Computed values

[LAK on r2SCAN geometries] underdense amorphous InGaZnO4 of density 5.24 g/cm³, In atom (bonded to 5 O; 3.05 Å from the defect) at an O vacancy (charge +2; the missing O was bonded to 1 In, 1 Ga and 1 Zn; nearest metals In at 2.3 Å, Zn at 2.4 Å, Ga at 2.8 Å, In at 3.1 Å and Ga at 3.4 Å) (remark: such values missed their lab check, which had only other elements; a learned potential made the glass): ¹¹⁵In NMR quadrupolar coupling parameter C_Q = 180 MHz
[r2SCAN] non-crystalline In–Ga–Zn oxide with [In]:[Ga]:[Zn] = 2:1:1, In atom (neighbours O at 2.10, 2.12, 2.28, 2.32 and 2.34 Å; H at 1.82 Å; nearest metal In at 3.15 Å; 1.81 Å from the defect) at an O vacancy holding one H (charge -1; as H on metal; the missing O was bonded to 3 In and 1 Ga; nearest metals In at 1.8 Å, In at 2.4 Å, Ga at 2.6 Å, In at 3.5 Å and In at 3.6 Å) (remark: such values missed their lab check, which had only other elements; a learned potential made the glass; it may ionize in a larger cell; metals trap two of the electrons, and in HSE06 such forms are almost never as stable as charge +1; includes a lasting rearrangement of the glass): ¹¹⁵In NMR quadrupolar coupling parameter C_Q = -285 MHz, quadrupolar asymmetry parameter η_Q = 0.88